LDA gives MnCoFe3Ni3 [P-4m2] (on the lattice of MnCoPt3Ni3) (remark: doubtful) an electronic DOS in a window of about ±0.2 eV centered on the Fermi energy of 0.907 states/eV per atom, a near-EF spin polarization of -35.21 % and a maximum local spin moment of 3.187 Bohr magnetons.

PBE gives ordered Hf0.5Zr0.5N [P4/mmm] an electronic DOS in a window of about ±0.2 eV centered on the Fermi energy of 0.313 states/eV per atom and a mean Fermi velocity ⟨vF⟩ of 10.10 10⁵ m/s.

PBE gives rock-salt InP [Fm-3m] (keeping the InAs lattice) an electronic DOS in a window of about ±0.2 eV centered on the Fermi energy of 0.653 states/eV per atom and a mean Fermi velocity ⟨vF⟩ of 6.556 10⁵ m/s.

revPBE predicts that In3 P1 Sb2 [I4/mmm] (uniaxially strained by -0.8% along [100]) has an electronic DOS in a window of about ±0.2 eV centered on the Fermi energy of 0.582 states/eV per atom.

RPBE predicts that hcp Cr [P63/mmc] has an electronic DOS in a window of about ±0.2 eV centered on the Fermi energy of 1.601 states/eV per atom, a mean Fermi velocity ⟨vF⟩ of 3.112 10⁵ m/s and a total energy with respect to the body-centered cubic phase of 397.7 meV per atom.

PBEsol predicts that As1 Br1 Cd2 [R-3m] has an electronic DOS in a window of about ±0.2 eV centered on the Fermi energy of 0.221 states/eV per atom and a mean Fermi velocity ⟨vF⟩ of 5.817 10⁵ m/s.

PBE gives Al5 Mo3 [P4/mmm] (+3% shear, axes [110] and [001]) an electronic DOS in a window of about ±0.2 eV centered on the Fermi energy of 0.705 states/eV per atom, a ΔE vs. the undeformed cell of 3.427 meV per atom and a stress in shear of 2.375 GPa.

r2SCAN gives MnP-type NiSi (under biaxial strain of +2.4% in the (001) plane) an electronic DOS in a window of about ±0.2 eV centered on the Fermi energy of 0.246 states/eV per atom.